Simulation summary

Within ωB97M-V//ωB97X-D3(BJ), the gas-phase reaction Si(CH3)3(OCH3) + Si(CH3)(OSiH3)3 → Si(CH3)4 + Si(OCH3)(OSiH3)3 (second reactant: a molecular model of a methyl; surface modeled: a low-k organosilicate) is found to have a κ_Eckart (highest TS, 100 °C) of 1, a κ_Eckart (highest TS, 200 °C) of 1, a κ_Eckart (highest TS, 300 °C) of 1 and a κ_Eckart (highest TS, 400 °C) of 1.

Within ωB97M-V//ωB97X-D3(BJ), the silylation channel of the gas-phase SnCl4 + SiH4 reaction leading to Sn(SiH3)Cl3 + HCl is found to have a κ_Eckart (highest TS, 100 °C) of 3.6, a κ_Eckart (highest TS, 200 °C) of 2, a κ_Eckart (highest TS, 300 °C) of 1.6 and a κ_Eckart (highest TS, 400 °C) of 1.4.